Crystal  Space group  Functional  Net spin moment (with spin-orbit coupling) [μB per formula unit]
IrSc₆P₂  P6̄2m  DFT (r2SCAN)  3.61
Rh₂YSb₂  P4/nmm  DFT (r2SCAN)  0.33
RhLa₆Sb₂  P6̄2m  r2SCAN+rVV10  1.31
Sc5Sb2As  Pnma  DFT (r2SCAN)  0.54
AuBa₃  Pnma  DFT (r2SCAN)  0.33
HfY₂Ge₂  P4/mbm  DFT (r2SCAN)  0.21
GaPtTi₆  Pm3̄  DFT (r2SCAN)  0.63
AuRh₂Ti₃  P4/mmm  DFT (r2SCAN)  1.76
ZnPtNi  C2/m  DFT (r2SCAN)  0.60
Hg₃Na₄CsF₁₂  Im3̄  DFT (r2SCAN)  0.31
ZnAuPd₁₄  Amm2  DFT (r2SCAN)  3.69
Au₄Sr₂Ba₅  C2/m  DFT (r2SCAN)  0.39